{"compound": "beta-Si3N4", "system": "B-H pair (B_{Si}–H_{i})", "method": "PBE0", "trap level Et − Ev (0/2-) [eV]": 4.50}
{"compound": "Ga27As26N", "space_group": "P1, triclinic", "system": "As antisite on the Ga site, Wyckoff site 1a, x = 0.26, y = 0.52, z = 0.93", "method": "r2SCAN with HSE06 band edges", "remark": "further charges may be stable", "zero-phonon line for electron capture in charge state +2 [eV]": 0.62, "lattice relaxation energy for electron capture by the +2 charge state [eV]": 0.16, "mean phonon energy ħω for electron capture at q = +2 [meV]": 24, "lower bound on the HR factor for electron capture at charge +2": 6.8, "classical NMP barrier (e⁻ capture, initial charge state +2) [eV]": 0.34, "emission peak energy for radiative electron capture in charge state +2 [eV]": 0.46}
{"compound": "AgP15", "space_group": "P-1", "system": "(1-10) surface, ending in P over 2 P, 2 P, P and P, from the bulk band edges", "method": "HSE06", "CBM depth below vacuum [eV]": 4.09}
{"compound": "Mg3Se2S", "space_group": "Cc, monoclinic", "system": "Tm dopant on a Mg site, Wyckoff site 4a, x = 0, y = 0.08, z = 0", "method": "r2SCAN+rVV10 with HSE06 band edges", "remark": "further charges may be stable", "zero-phonon energy for hole capture at a centre of charge 0 [eV]": 3.28, "reorganisation energy λ for hole capture by a centre of charge 0 [eV]": 0.85, "average phonon energy for hole capture in charge state 0 [meV]": 26, "lower bound on the electron–phonon coupling strength (Huang–Rhys S) for hole capture at defect charge 0": 32.2, "classical hole capture barrier (q = 0) [eV]": 1.72, "emission peak energy for radiative hole capture in charge state 0 [eV]": 2.42}
{"compound": "Zn3O9S2", "space_group": "P21/m, monoclinic", "system": "Cu dopant on a Zn site, Wyckoff position 2a at (0, 0, 0), chemical potentials most favourable to the defect", "method": "r2SCAN with HSE06 band edges", "energy of formation for net charge +1 with the electron chemical potential at the VBM [eV]": -0.69, "energy of formation for net charge 0 with the electron chemical potential at the VBM [eV]": 0.21, "energy of formation for net charge -1 with the electron chemical potential at the VBM [eV]": 3.87}
{"compound": "FeCoGa", "space_group": "I4mm", "system": "(001) surface, ending in half a plane of Ga over Co", "method": "r²SCAN", "electron work function [eV]": 4.53}
{"compound": "BiSr2(001) surface", "space_group": "I4/mmm, tetragonal", "system": "terminated by Sr over Bi", "method": "r2SCAN+rVV10", "electron work function [eV]": 2.09}
{"compound": "BiCsF6", "space_group": "R-3, rhombohedral", "system": "interstitial H", "method": "r2SCAN with HSE06 band edges", "zero-phonon energy for hole capture at a centre of charge 0 [eV]": 3.58, "reorganisation energy λ for hole capture by a centre of charge 0 [eV]": 1.36, "average phonon energy for hole capture in charge state 0 [meV]": 62, "classical hole capture barrier (q = 0) [eV]": 0.90, "emission peak energy for radiative hole capture in charge state 0 [eV]": 2.22, "photoluminescence linewidth at 300 K for recombination of a valence-band hole with the defect in charge state 0 [eV]": 0.75}
{"compound": "MoNa4O2N2(011) surface", "space_group": "P-1, triclinic", "system": "terminated by Na over Na and N, from the bulk band edges", "method": "HSE06", "IP [eV]": 3.99}
{"compound": "orthorhombic CuGeO3(001) surface", "space_group": "Pmma, orthorhombic", "system": "terminated by O over Ge and 2 O", "method": "r2SCAN+rVV10", "isotropic surface stress f (tensile positive) [N/m]": 0.2}
{"compound": "CuAu-type GaInAs2", "system": "Be-vacancy pair (Be_{Ga}–Vac_{As}), ordered alloy phase", "method": "HSE06", "pair binding energy (energy cost of separating the pair) for (Be_{Ga}-Vac_{As})^2+ from Be_{Ga}^1- + Vac_{As}^1+ + 2 h⁺ [eV]": 0.68, "pair binding energy (energy cost of separating the pair) for (Be_{Ga}-Vac_{As})^0 from Be_{Ga}^1- + Vac_{As}^1+ [eV]": 0.59}
{"compound": "Pd25Ge9(10-10) surface", "space_group": "P-3, trigonal", "system": "terminated by Pd over Pd and Pd4Ge3", "method": "r²SCAN", "isotropic surface stress f (tensile positive) [N/m]": 2.1}
{"compound": "zircon-type VGdO4(100) surface", "system": "terminated by O over GdVO2, from the bulk band edges", "method": "HSE06", "IP [eV]": 8.64}
{"compound": "beta-BeO", "system": "interstitial Cu, at the defect's most favorable μ limit", "method": "r2SCAN with HSE06 band edges", "remark": "further charges may be stable", "formation energy ΔEf with the Fermi level at the center of the bandgap [eV]": 6.34}
{"compound": "C7H7CeN2O8", "space_group": "P-1, triclinic", "method": "r2SCAN+rVV10", "magnetic moment per atom [μB per atom]": 0.04}
{"compound": "CuAg2AsS4(110) surface", "space_group": "I-4, tetragonal", "system": "terminated by a half layer of AgCu over S", "method": "r²SCAN", "outward relaxation of surface Cu atoms relative to the slab center [Å]": -0.96, "outward relaxation of surface Ag atoms relative to the slab center [Å]": -0.73}